First-principles data

Formula  Theory  Remark  Result
amorphous Zn75Sn25 oxide  r2SCAN+rVV10  a learned potential made the glass  gravimetric density 5.887 g/cm³; elastic modulus 100.898 GPa; average cation coordination number 4.640; average bond distance 2.016 angstrom; per-atom formation energy -1.613 eV per atom
amorphous La27Te73 oxide  r2SCAN+rVV10  a learned potential made the glass  specific mass 5.55 g/cm³
a-Ta0.89Y0.11Ox  r2SCAN+rVV10  a learned potential made the glass  specific mass 7.34 g/cm³
amorphous Ti30Nb26Ta24Bi20 oxide  r2SCAN+rVV10  a learned potential made the glass  specific mass 6.01 g/cm³
amorphous Al67Si18Bi15 oxide  r2SCAN+rVV10  a learned potential made the glass  specific mass 4.18 g/cm³
a-Se0.475Ge0.27Te0.176Si0.08  a learned potential  -  specific mass 4.242 g/cm³; total atomic number density 31.262 atoms/nm³; average coordination number Z 2.713
amorphous Ti42Bi33Nb25 oxide  r2SCAN+rVV10  a learned potential made the glass  gravimetric density 5.966 g/cm³; elastic modulus 80.435 GPa; average cation coordination number 5.743; average bond distance 2.083 angstrom; per-atom formation energy -2.643 eV per atom
a-Zn0.56Ge0.3W0.14O1.58  r2SCAN+rVV10  a learned potential made the glass  specific mass 5.46 g/cm³
amorphous La62Si20Al18 oxide  a learned potential  -  specific mass 5.114 g/cm³; total atomic number density 65.540 atoms/nm³; average cation coordination number 5.915
amorphous silicon strontium oxynitride (Si0.81Sr0.19O0.606N0.803)  r2SCAN+rVV10  a learned potential made the glass  gravimetric density 3.142 g/cm³; elastic modulus 125.017 GPa; average cation coordination number 4.552; average bond distance 1.991 angstrom; per-atom formation energy -1.930 eV per atom
amorphous Si88Mg12 oxynitride with 32% N  a learned potential  -  specific mass 2.597 g/cm³; total atomic number density 78.039 atoms/nm³; average cation coordination number 4.070
a-Al0.51Si0.39K0.1O1.59  r2SCAN+rVV10  a learned potential made the glass  gravimetric density 2.523 g/cm³; elastic modulus 80.435 GPa; average cation coordination number 4.443; average bond distance 1.922 angstrom; per-atom formation energy -3.044 eV per atom
a-Se0.56Ge0.24S0.2  r2SCAN+rVV10  a learned potential made the glass  gravimetric density 3.761 g/cm³; elastic modulus 14.182 GPa; average atomic coordination 2.483; average bond distance 2.328 angstrom; per-atom formation energy -0.154 eV per atom
a-Si0.59Al0.33Li0.08O1.71  r2SCAN+rVV10  a learned potential made the glass; the cells have voids  specific mass 2.45 g/cm³
a-Te0.67Ge0.33  r2SCAN+rVV10  a learned potential made the glass  specific mass 5.43 g/cm³
a-Si0.52Mg0.48O1.52  r2SCAN+rVV10  a learned potential made the glass  gravimetric density 2.769 g/cm³; elastic modulus 97.342 GPa; average cation coordination number 4.420; average bond distance 1.838 angstrom; per-atom formation energy -2.987 eV per atom